DFT results

Mg2SO (P4/mmm) was studied in DFT (PBEsol) (remark: doubtful: it includes the strain energy of another functional's geometry), where its alloy formation enthalpy from the Fm-3m parent compounds MgO and MgS equals 368.8 meV per atom.